{"formula": "RuPt5", "sg": "Amm2, no. 38", "xc": "DFT-PBEsol", "average DOS within approximately ±0.4 eV of the Fermi level [states/eV per atom]": 1.577}
{"formula": "Au3Ge2", "sg": "P-1", "case": "(010) surface, 21.0 Å film", "xc": "DFT (LDA)", "average DOS within approximately ±0.2 eV of the Fermi level [states/eV per atom]": 0.357}